Simulation summary

1. isolated Mg atom on suspended pristine single-layer h-BN: r2SCAN+rVV10 (remark: not checked against measurements) through-sheet diffusion barrier from where the atom lands 6.58 eV
2. one Pd atom on a substrate-free 1H-MoS$_{2}$ single layer with an isolated S vacancy in the upper atomic plane of S: RPBE on r2SCAN+rVV10 geometries (remark: not checked against measurements) energy barrier for penetration through the sheet from above, measured from the landing site 6.22 eV, E$_{a}$ for penetration of the sheet from below, from the landing site 4.52 eV
3. single Sb atom on free-standing graphene with a mono-H-terminated divacancy (4 rim atoms, one H each): rev-vdW-DF2 on r2SCAN+rVV10 geometries (remark: not checked against measurements) through-sheet diffusion barrier from where the atom lands 2.71 eV
4. single Co atom on freestanding monolayer 1H-WS$_{2}$ with a V_W defect: r2SCAN+rVV10 (remark: not checked against measurements; the atom falls into the opening, which then holds it; leaving the opening costs more) through-sheet diffusion barrier from where the atom lands 0.00 eV
5. single Pt atom on free-standing graphene with a six-atom vacancy (one ring removed) whose 6 edge atoms are substituted by O: RPBE on r2SCAN+rVV10 geometries (remark: not checked against measurements) through-sheet diffusion barrier from where the atom lands 2.02 eV
6. one Fe atom on a free-standing trigonal-prismatic (1H) TaS$_{2}$ monolayer lacking one S atom in the upper face and the S atom directly beneath it: rev-vdW-DF2 (remark: not checked against measurements; assumes that the spin changes freely) through-sheet diffusion barrier from where the atom lands 1.76 eV
7. one Hf atom on free-standing single-layer 1H-MoS$_{2}$ with a lone substitutional Nb on one Mo position: r2SCAN+rVV10 (remark: not checked against measurements; a trap on the path costs more to leave; assumes that the spin changes freely) through-sheet diffusion barrier from where the atom lands 2.79 eV
8. one In atom on a substrate-free GaSe single layer with an isolated Se vacancy in the uppermost Se plane: HSE06+rVV10 on r2SCAN+rVV10 geometries (remark: not checked against measurements) energy barrier for penetration through the sheet from above, measured from the landing site 1.77 eV, E$_{a}$ for penetration of the sheet from below, from the landing site 1.52 eV
9. one Ag atom on free-standing single-layer h-BN with a tetravacancy (one N and its three neighbours) having 6 H-terminated rim atoms, one H each: r2SCAN+rVV10 (remark: not checked against measurements) through-sheet diffusion barrier from where the atom lands 1.16 eV
10. K single atom on pristine 2D hexagonal bilayer SiO$_{2}$, free-standing: rev-vdW-DF2 on r2SCAN+rVV10 geometries (remark: not checked against measurements) through-sheet diffusion barrier from where the atom lands 1.17 eV
11. one Bi atom on free-standing monolayer 1H-WS2 with two neighbouring empty S columns: rev-vdW-DF2 on r2SCAN+rVV10 geometries (remark: not checked against measurements) through-sheet diffusion barrier from where the atom lands 4.80 eV
12. one Y atom on free-standing monolayer 1T-PtSe2 with one Se vacancy in the upper face: HSE06+rVV10 on r2SCAN+rVV10 geometries (remark: not checked against measurements; from below, a trap on the path costs more to leave; leaving the opening costs more) energy barrier for penetration through the sheet from above, measured from the landing site 1.66 eV, E$_{a}$ for penetration of the sheet from below, from the landing site 0.36 eV
13. lone niobium atom on a free-standing one-layer h-BN membrane with a 21.8° pentagon/heptagon tilt grain boundary of the B-B bonded type: RPBE on r2SCAN+rVV10 geometries (remark: not checked against measurements; assumes that the spin changes freely) energy barrier for penetration through the sheet from above, measured from the landing site 2.36 eV, E$_{a}$ for penetration of the sheet from below, from the landing site 2.26 eV
14. one Pd atom on free-standing monolayer 1T-PtSe2 with one Se vacancy in the upper face: HSE06+rVV10 on r2SCAN+rVV10 geometries (remark: not checked against measurements) energy barrier for penetration through the sheet from above, measured from the landing site 3.20 eV, E$_{a}$ for penetration of the sheet from below, from the landing site 1.41 eV
15. single Sc atom on a freestanding h-BN monolayer with a tetravacancy made by removing one boron atom and its three nearest neighbours: r2SCAN+rVV10 (remark: not checked against measurements; the atom falls into the opening, which then holds it; leaving the opening costs more) through-sheet diffusion barrier from where the atom lands 0.00 eV
16. one Hf atom on free-standing pristine monolayer GaSe: HSE06+rVV10 on r2SCAN+rVV10 geometries (remark: not checked against measurements; a trap on the path costs more to leave; the highest hop lies on one face, not in the crossing; assumes that the spin changes freely) through-sheet diffusion barrier from where the atom lands 0.07 eV